First-principles data

formula, symmetry, case, functional, remark, result
In-Ga-O in the amorphous phase (In:Ga at. ratio 1:5), -, "Ga atom (bonded to 4 O; 3.19 Å from the defect) at an O vacancy with one H 2.2 Å away (charge -1; as H on metal; the missing O was bonded to 3 Ga; the metals nearest to the vacant site are Ga at 1.5 Å, Ga at 1.6 Å, Ga at 2.2 Å, In at 3.2 Å and Ga at 3.4 Å)", HSE06 on r2SCAN geometries, "such values missed their lab check; a learned potential made the glass; metals trap two of the electrons, and in HSE06 such forms are almost never as stable as charge +1", quadrupole coupling C_Q of ⁷¹Ga -19.2 MHz
WF6 adsorbed at bare 4H-SiC (11-20), -, "coverage 0.93 per nm², reacted: split into WF4 (on C and Si) and 2 × F (on Si), 2 W-F bonds opened", r2SCAN+rVV10, this method missed its lab check; other products may be lower, reactive adsorption energy from the gas (negative if exothermic) -4.76 eV
interstitial H near the interface of Si3N4 on the polar faces of GaN, -, "5.0 Å into amorphous Si3N4 from interface 1, Ga face (0001) of GaN against Si3N4, bonded to 1 N at charge +1 and to 1 Si at charge -1", TASK, one site in one model; one charge is only metastable; its depth differs with its charge; the same calculation in HSE06 missed its lab check, transition level above valence band of GaN (+1/0) 4.21 eV
CH3OH* on Ir(211) at an EtCp precoverage of 1.6 nm⁻², -, 1.82 nm² of surface per periodic cell, rev-vdW-DF2, -, shortest bond from adsorbate O to surface Ir 2.26 Å; C-H bond length within the adsorbate 1.10 Å; C-O bond length within the adsorbate 1.46 Å; O-H bond length within the adsorbate 0.99 Å
α-Al2O3, R-3c, "Mn on Al's site, charge 0, spin 2, about C1 symmetry, nucleus: Mn with 6 O at 1.88 to 2.08 Å, part of the defect and with the most spin", r2SCAN on HSE06 geometries, -, net spin on the atom (in its Voronoi cell) 3.683 electrons
wurtzite cadmium selenide, -, Ni incorporated on the Cd sublattice, r2SCAN+rVV10, -, Bader charge of the Ni atom (defect charge +1) 0.73 e; Bader charge of the Ni atom (defect charge 0) 0.74 e
"SiOCN (amorphous, 11 at% H, model formula Si40O40N18C10H14)", -, "reaction Si-O + H2S → Si-SH + H-O of one molecule with one Si-O bond, at one 1.68 Å bond picked for a low product, with the attacked Si bonded to 2 O, 1 N and 1 C, and the leaving O to 2 Si at an angle of 153° to the bond", r2SCAN+rVV10, the glass is a bond-switching model, zero-point correction to the energy of the molecule beside the bond before it reacts (relative to the free gas and the empty glass) 0.05 eV; zero-point correction to the transition-state energy (relative to the free gas and the empty glass) 0.04 eV; zero-point correction to the reaction energy (from the free gas and the empty glass) 0.16 eV
aqueous cleavage of the Si-C bond of Si(OH)2-CH2 in the ring Si(OH)2CH2(SiH2CH2) (a cluster model of SiC or SiCO) by HF, -, "associative attack at 1 molar etchant, with 3 more water molecules included explicitly", r2SCAN-D4/SMD//B3LYP-D4, this method missed its lab check, "Gibbs energy barrier at 25 °C (largest rise from the reactants or any minimum reached first) 83.9 kJ/mol; log10 of the Eyring rate per bond in s⁻¹ (25 °C, 1 mol/L of etchant) -1.9"